Calculated properties

formula, symmetry, functional, ionisation energy [eV]
Ba2Cd(BO3)2(1 0 0) slab, Ccce, r²SCAN, 5.26
Ba2LaGaO5(3 0 1) slab, P21/c, r²SCAN, 4.02
LiVO3(1 1 0) slab, Pbcn, r²SCAN, 8.64
B6TeO12(02-21) slab, R-3, r²SCAN, 8.22